Computed values

According to PW91, Mo3Fe3Ga2 (R-3m) has a total magnetic moment per atom of 0.36 μ_B/atom. At the PW91 level, CePtGa3 (I-4m2) shows a total magnetic moment per atom of 0.10 μ_B/atom. At the PBE level, NbMoO5 (Amm2) (-1.5% strain applied along the [001] axis) shows a total magnetic moment per atom of 0.09 μ_B/atom. According to LDA, Co2PtNi (Pmmm) has a total magnetic moment per atom of 1.10 μ_B/atom. According to r2SCAN, MnFePd3Ni3 (Pmmm) (+1.6% uniaxial strain along [010]) has a total magnetic moment per atom of 1.30 μ_B/atom. At the PBE level, NbMn2 Laves phase (FM ordering) shows a total magnetic moment per atom of 0.18 μ_B/atom. According to PBE, ordered Na0.5Li0.5Ni2O3 (P-3m1) has a total magnetic moment per atom of 0.50 μ_B/atom. According to r2SCAN, Ba2CrSn2O8 (P4bm) has a total magnetic moment per atom of 0.15 μ_B/atom. At the r2SCAN level, KMo2Mn2O10 (C2/m) shows a total magnetic moment per atom of 0.47 μ_B/atom. According to PBE+D3(BJ), Co5SbO12 (C2/m) (+1.5% [010]/[001] shear strain) has a total magnetic moment per atom of 0.22 μ_B/atom. At the LDA level, Cr2As (P4/nmm) (remark: doubtful) shows a total magnetic moment per atom of 0.21 μ_B/atom. According to PBEsol, Co2GeSi (P21/m) has a total magnetic moment per atom of 0.10 μ_B/atom. At the r2SCAN level, Ru2RhCo (Pmm2) shows a total magnetic moment per atom of 0.00 μ_B/atom. At the r2SCAN level, MnCu6Fe2F18 (P321) shows a total magnetic moment per atom of 0.41 μ_B/atom. At the PBE level, MnVO3 (R-3) (at 1.5 GPa) shows a total magnetic moment per atom of 0.80 μ_B/atom. According to LAK, tetragonal Mn2Sb (P4/nmm) (remark: not the ground state) has a total magnetic moment per atom of 2.55 μ_B/atom. Experiment gives it a saturation moment per atom of 0.627 μB (tetragonal). According to PBEsol, KTiS2 (R-3m) ((11-20) in-plane biaxial strain of -3%) has a total magnetic moment per atom of 0.22 μ_B/atom. According to r2SCAN, Li4NbFe3O8 (C2/m) has a total magnetic moment per atom of 0.24 μ_B/atom. At the r2SCAN+rVV10 level, MnGeSSe (Pmn21) shows a total magnetic moment per atom of 1.24 μ_B/atom. According to rVV10, Ni (Fm-3m) has a total magnetic moment per atom of 0.66 μ_B/atom. As measured, it has a saturation moment per atom of 0.6 μB (bulk). At the PBEsol level, CaMnSSe (Cm) (+1.6% uniaxial strain along [100]) shows a total magnetic moment per atom of 0.00 μ_B/atom. According to AM05, ordered Mn3In0.5Ga0.5C (P4/mmm) ((001) in-plane biaxial strain of -1.5%) has a total magnetic moment per atom of 0.96 μ_B/atom. At the PBE+D3(BJ) level, MoVS2Te2 (P3m1) (-0.75% strain applied along the [1-100] axis) shows a total magnetic moment per atom of 0.12 μ_B/atom. According to LDA, CaCu5-type LaNi5 (P6/mmm) has a total magnetic moment per atom of 0.20 μ_B/atom.